Calculated properties

Crystal	Case	Method	Remark	Result
pristine Mo(110)	ordered monolayer of the thiol C8H18S (R-SH → RS* + ½ H2, R = octyl), 2-molecule cell, 4.09 molecules/nm²	r²SCAN+rVV10 on rev-vdW-DF2 geometries	this kind of calculation missed its lab check; such changes were mostly too negative	work function shift ΔΦ on coating -2.03 eV
pristine W(110)	ordered monolayer of the alkyne C12H5F17 (R-C≡CH → RCC* + ½ H2, R = 1H,1H,2H,2H-perfluorodecyl), 1-molecule cell, 3.54 molecules/nm²	optB88-vdW on rev-vdW-DF2 geometries	this kind of calculation missed its lab check; such changes were mostly too negative; noisy by about 0.05 eV	work function shift ΔΦ on coating 0.62 eV
pristine Ru(0001)	ordered monolayer of the alkyne C14H26 (R-C≡CH → RCC* + ½ H2, R = dodecyl), 1-molecule cell, 5.29 molecules/nm²	optB88-vdW on rev-vdW-DF2 geometries	this kind of calculation missed its lab check; such changes were mostly too negative; noisy by about 0.05 eV	work function shift ΔΦ on coating -1.48 eV
pristine Cu(100)	ordered monolayer of the phosphonic acid C4H11O3P (R-PO(OH)2 → RPO3H* + ½ H2, R = butyl), 1-molecule cell, 3.94 molecules/nm²	optB88-vdW on rev-vdW-DF2 geometries	this kind of calculation missed its lab check; such changes were mostly too negative; noisy by about 0.05 eV	work function shift ΔΦ on coating -1.23 eV
bare monoclinic HfO2(001)	ordered monolayer of the amine C4H11N (R-NH2 → RNH2*, R = butyl), 2.53 molecules per nm², 2 per cell	r²SCAN+rVV10 on rev-vdW-DF2 geometries	this kind of calculation missed its lab check; such changes were mostly too negative; includes a rearrangement of the surface	ΔWF upon coating (vacuum-level offset, band bending not included) -1.89 eV
pristine Co(0001)	ordered monolayer of the sulfonic acid C18H38O3S (R-SO3H → RSO3* + ½ H2, R = octadecyl), 1-molecule cell, 4.76 molecules/nm²	rev-vdW-DF2	this kind of calculation missed its lab check; such changes were mostly too negative	work function shift ΔΦ on coating -2.03 eV
α-quartz SiO2(0001) with 9.7 geminal silanols per nm²	ordered monolayer of the silanetriol C12H12O3Si (O-H* + R-Si(OH)3 → O-Si(OH)2R* + H2O, R = biphenyl-4-yl), 4.87 molecules per nm², 2 per cell	rev-vdW-DF2	this kind of calculation missed its lab check; such changes were mostly too negative; the silanes aren't cross-linked; includes a rearrangement of the surface	ΔWF upon coating (vacuum-level offset, band bending not included) -1.69 eV
pristine Cu₂O(111)	ordered monolayer of the carboxylic acid C13H10O2 (R-COOH → RCOO* + H*, R = biphenyl-4-yl, H* on a surface anion), 3-molecule cell, 4.84 molecules/nm²	rev-vdW-DF2	this kind of calculation missed its lab check; such changes were mostly too negative; a non-stoichiometric surface may be more stable; not every molecule is bonded to the surface; protons moved, so the layer isn't quite the equation's product; includes a rearrangement of the surface	ΔWF upon coating (vacuum-level offset, band bending not included) -2.02 eV
bare α-Al2O3(0001)	ordered monolayer of the phosphonic acid C12H27O3P (R-PO(OH)2 → RPO3H* + H*, R = dodecyl, H* on a surface anion), 3.41 molecules per nm², 2 per cell	BEEF-vdW on rev-vdW-DF2 geometries	this kind of calculation missed its lab check; such changes were mostly too negative; protons moved, so the layer isn't quite the equation's product; includes a rearrangement of the surface	ΔWF upon coating (vacuum-level offset, band bending not included) -0.54 eV
bare monoclinic WO3(001)	ordered monolayer of the sulfonic acid C8H18O3S (R-SO3H → RSO3* + H*, R = octyl, H* on a surface anion), 3.69 molecules per nm², 2 per cell	rev-vdW-DF2	this kind of calculation missed its lab check; such changes were mostly too negative	ΔWF upon coating (vacuum-level offset, band bending not included) -0.37 eV
anatase-type TiO₂ with a clean exposed (101) plane	ordered monolayer of the phosphonic acid C4H11O3P (R-PO(OH)2 → RPO3H* + H*, R = butyl, H* on a surface anion), 2-molecule cell, 5.17 molecules/nm²	r²SCAN+rVV10 on rev-vdW-DF2 geometries	this kind of calculation missed its lab check; such changes were mostly too negative; protons moved, so the layer isn't quite the equation's product	ΔWF upon coating (vacuum-level offset, band bending not included) -1.49 eV